When Ag3 C6 Co1 N6 (P-31m, #162) is calculated with PBEsol (remark: doubtful: two programs disagree under PBEsol), the mh* (harmonic average over directions) is 1.085 m_0.